DFT results

Calculations on an MFM capacitor at V = 0 (film: Pca21 Hf$_{0.5}$Zr$_{0.5}$O$_2$ (111), both electrodes: WN (0001) with W termination) (idealized single-domain stack with sharp interfaces, ordered alloy film of 6 cation planes, its in-plane lattice imposed on WN (NiAs prototype), polarization taken as the change from cubic fluorite) with r2SCAN+rVV10 (remark: the same calculation in HSE06 missed its lab check) yield a Schottky barrier for electrons Φ$_{Bn}$ (P away from the contact) of 1.36 eV, an E$_C$ − E$_F$ at the interface that the polarisation points towards of 1.99 eV, a hole Schottky barrier height with polarization pointing away from the interface of 3.21 eV and a hole barrier height for polarization directed toward the interface of 2.58 eV.